Compound, Theory, Remark, Result
hexagonal MoSe₂(0001)/hexagonal GaS(0001), r²SCAN+rVV10, -, interface separation energy 0.27 J m⁻²; minimum distance across the interface d_min 3.52 angstrom; interfacial dipole 0.02 eV
cubic pyrochlore Ca₂Ta₂O₇(100)/cubic BN(110) heterojunction, r²SCAN+rVV10 with HSE06 band edges, -, valence band offset (Ca₂Ta₂O₇ relative to BN) 1.45 eV; conduction band offset (Ca₂Ta₂O₇ relative to BN) -0.63 eV
SrVO3 on 4H-SiC(000-1), r2SCAN, -, interfacial energy -2.28 J m⁻²
InSe monolayer/Ca₂N interface, r²SCAN+rVV10 with HSE06 band edges, "the sheet didn't stay whole; this method failed a lab check: a barrier's change between two contacts, against spectra", n-type Schottky barrier height 0.348 eV; p-type Schottky barrier height 2.064 eV
AlGaAs₂(001) covered by TaCr₂, r²SCAN with HSE06 band edges, this method failed its lab check, n-type Schottky barrier height 1.04 eV; p-type Schottky barrier height 0.70 eV
TaC on 4H-SiC(000-1), r2SCAN, -, interfacial energy 1.85 J m⁻²
amorphous Hf₀.₈Al₀.₂O₁.₁₆N₀.₅/4H-SiC stack, r2SCAN, a learned potential made the glass, mass density of the insulator 8.576 g/cm^3; ε∞ of the gate dielectric 4.804
WTeSe on WSe2, HSE06 with r²SCAN's spin-orbit shift, -, calculated energy gap of WSe₂ 1.720 eV; calculated energy gap of WTeSe 1.493 eV
Mg(0001) on YSi(010) (CrB structure), r²SCAN+rVV10, -, work of interfacial separation per unit area 1.36 J m⁻²; Wad (capped at 2γ_metal) 1.33 J m⁻²; wetting angle 0 °; interfacial distance 2.72 angstrom
Tc₃Si/amorphous Al₂O₃, r²SCAN with HSE06 band edges, a learned potential made the glass; doubtful, p-type Schottky barrier height 4.09 eV
crystalline Ir3Be on amorphous ZrO2, r2SCAN, a learned potential made the glass, vacuum work function of the separated metal slab 4.993 eV; unrelaxed work of adhesion 2.357 J m⁻²
cubic Fe(110) contact on cubic IrP₃(110), r²SCAN+rVV10 with HSE06 band edges, this method failed a lab check: a barrier's change between two metals on one substrate, n-type Schottky barrier height 0.98 eV; p-type Schottky barrier height -0.29 eV
Im-3m Ir3Ge7(110) on P63/mmc Mg(0001), r²SCAN+rVV10, -, interface separation energy 2.20 J m⁻²; minimum distance across the interface d_min 2.56 angstrom; Φ(Ir₃Ge₇) − Φ(Mg) 0.96 eV
Si(111) covered by PdCoO₂, r2SCAN, -, interfacial energy -5.52 J m⁻²
CaGe on GaN(0001), r2SCAN, -, interfacial energy 1.08 J m⁻²
body-centered cubic Nb(110)/proustite Ag₃AsS₃(112̄0), r²SCAN+rVV10, -, minimum distance across the interface d_min 2.39 angstrom; interfacial dipole -0.54 eV